Computed values

According to GGA-PBEsol, the (110) surface of fcc copper (film 10.1 angstroms in thickness) has a density of states N(E) averaged over approximately EF ± 0.2 eV of 0.312 states/eV per atom.
At the GGA-PBEsol level, the (110) surface of Sn4Pt [Ccce] (film 11.2 angstroms in thickness) shows a density of states N(E) averaged over approximately EF ± 0.2 eV of 0.447 states/eV per atom.
At the DFT-LDA level, the (001) surface of Cu2As [P4/nmm] (film 17.8 angstroms in thickness) shows a density of states N(E) averaged over approximately EF ± 0.2 eV of 0.414 states/eV per atom.
At the GGA-PBEsol level, NiCoGeSi [Pmc21] shows a density of states N(E) averaged over approximately EF ± 0.2 eV of 0.362 states/eV per atom.
According to GGA-PBEsol, the (111) surface of Cu3Au-type Zn3Mn (film 4.4 angstroms in thickness) (remark: not the ground state) has a density of states N(E) averaged over approximately EF ± 0.2 eV of 0.557 states/eV per atom and a maximum site-projected spin moment of 3.400 Bohr magnetons.
At the GGA-PBE level, AlBa2As [Amm2] shows a density of states N(E) averaged over approximately EF ± 0.2 eV of 0.553 states/eV per atom, a mean Fermi speed of 2.861 10⁵ m/s, a shear modulus (VRH average) of 17.05 GPa, an isotropic Young's modulus in the Voigt–Reuss–Hill (VRH) scheme of 42.72 GPa, a Poisson's ratio from the Hill-averaged bulk and shear moduli of 0.253 and a longitudinal wave velocity of the polycrystalline aggregate of 3.360 km s⁻¹.
At the DFT-LDA level, the (0001) surface of indium (In) [P63/mmc] (film 8.1 angstroms in thickness) shows a density of states N(E) averaged over approximately EF ± 0.2 eV of 0.491 states/eV per atom.
According to GGA-PBEsol, the (010) surface of Pt2Nb [Immm] (film 9.9 angstroms in thickness) has a density of states N(E) averaged over approximately EF ± 0.2 eV of 0.839 states/eV per atom.
At the r²SCAN level, AgLi2Ge [Fm-3m] shows a density of states N(E) averaged over approximately EF ± 0.2 eV of 0.282 states/eV per atom and a mean Fermi speed of 10.21 10⁵ m/s.
According to PBEsol+SOC, a thin film exposing the (010) face of MoWNb (approximately 9 Å thick, indexed in the ordered unit cell, with Ta on the outermost Mo sites) has a density of states N(E) averaged over approximately EF ± 0.2 eV of 0.859 states/eV per atom.
At the rev-vdW-DF2 level, a 2D slab of 4Hc-tantalum diselenide (2-layer) shows a density of states N(E) averaged over approximately EF ± 0.2 eV of 0.786 states/eV per atom.
At the DFT-LDA level, the (110) surface of MoTiN [Imma] (film 5.9 angstroms in thickness) shows a density of states N(E) averaged over approximately EF ± 0.2 eV of 0.782 states/eV per atom.
According to DFT-LDA, the (0001) surface of BaPb3 [R-3m] (22.6 Å film) has a density of states N(E) averaged over approximately EF ± 0.2 eV of 0.495 states/eV per atom.
According to DFT-LDA, the (100) surface of CuAgHf4 [C2/m] (film 17.0 angstroms in thickness) has a density of states N(E) averaged over approximately EF ± 0.2 eV of 1.086 states/eV per atom.
According to GGA-PBE, the (11-20) surface of CoNiSi4 [R-3m] (7.5 Å film) has a density of states N(E) averaged over approximately EF ± 0.2 eV of 0.386 states/eV per atom.
According to DFT-LDA, a thin film exposing the (001) face of molybdenum (Mo) (~11 Å thick, outermost Mo replaced by Ta) has a density of states N(E) averaged over approximately EF ± 0.2 eV of 0.979 states/eV per atom.
According to GGA-PBEsol, the (010) surface of Ta2WCN2 [Amm2] (8.8 Å film) has a density of states N(E) averaged over approximately EF ± 0.2 eV of 0.456 states/eV per atom.
According to RPBE, the (100) surface of indium bismuthide (InBi) [P4/nmm] (film 7.3 angstroms in thickness) (remark: doubtful) has a density of states N(E) averaged over approximately EF ± 0.2 eV of 0.597 states/eV per atom.
At the DFT-LDA level, the (100) surface of PtZnAl4 [I422] (12.3 Å film) (remark: doubtful) shows a density of states N(E) averaged over approximately EF ± 0.2 eV of 0.427 states/eV per atom.
At the GGA-PBE level, Co2MoTa3 [Fmm2] shows a density of states N(E) averaged over approximately EF ± 0.2 eV of 0.901 states/eV per atom.
At the GGA-PBEsol level, the (001) surface of B27 iron monoboride (film 4.0 angstroms in thickness) shows a density of states N(E) averaged over approximately EF ± 0.2 eV of 0.401 states/eV per atom, a spin polarisation in the vicinity of the Fermi level of -33.80 % and a maximum site-projected spin moment of 2.297 Bohr magnetons.
At the r²SCAN level, a thin film exposing the (100) face of thorium diantimonide (ThSb2) (slab thickness of about 9 Å) shows a density of states N(E) averaged over approximately EF ± 0.2 eV of 0.618 states/eV per atom.
At the GGA-PBEsol level, the (001) surface of NbTa2Ge6 [C222] (film 6.8 angstroms in thickness) shows a density of states N(E) averaged over approximately EF ± 0.2 eV of 0.953 states/eV per atom.
At the r²SCAN level, the (110) surface of B2 TiCo [Pm-3m] (film 6.3 angstroms in thickness) (remark: doubtful) shows a density of states N(E) averaged over approximately EF ± 0.2 eV of 0.615 states/eV per atom, a spin polarisation in the vicinity of the Fermi level of -2.49 % and a maximum site-projected spin moment of 1.302 Bohr magnetons.
At the DFT-LDA level, the (10-10) surface of CrGeTe2 [P-3m1] (film 7.2 angstroms in thickness) shows a density of states N(E) averaged over approximately EF ± 0.2 eV of 0.319 states/eV per atom, a spin polarisation in the vicinity of the Fermi level of 69.51 % and a maximum site-projected spin moment of 4.072 Bohr magnetons.
According to GGA-PBE, the (11-20) surface of niobium phosphide (NbP) [P-6m2] (film 10.0 angstroms in thickness) has a density of states N(E) averaged over approximately EF ± 0.2 eV of 0.583 states/eV per atom.
According to GGA-PBE, hcp Tc [P63/mmc] has a density of states N(E) averaged over approximately EF ± 0.2 eV of 1.011 states/eV per atom and a mean Fermi speed of 5.348 10⁵ m/s.
At the GGA-PBE level, the (11-20) surface of Ni2H [R-3m] (6.4 Å film) shows a density of states N(E) averaged over approximately EF ± 0.2 eV of 1.098 states/eV per atom, a spin polarisation in the vicinity of the Fermi level of -65.40 % and a maximum site-projected spin moment of 0.517 Bohr magnetons.
According to PBE+D3(BJ), a (11-20) film of CdSnSb2 (about 7 Å thick (on the ordered crystal's own axes)) (remark: doubtful: the k-mesh, or the interpolation on it, may be too coarse) has a density of states N(E) averaged over approximately EF ± 0.2 eV of 0.538 states/eV per atom.
According to GGA-PBE, the (111) surface of tantalum (Ta) [Im-3m] (film 4.7 angstroms in thickness) has a density of states N(E) averaged over approximately EF ± 0.2 eV of 0.978 states/eV per atom.
At the GGA-PBEsol level, CdNa2Si [F-43m] (remark: doubtful) shows a density of states N(E) averaged over approximately EF ± 0.2 eV of 0.076 states/eV per atom.
At the r²SCAN level, a sheet of NbSe2 [P63/mmc] (5 layers) shows a density of states N(E) averaged over approximately EF ± 0.2 eV of 0.841 states/eV per atom.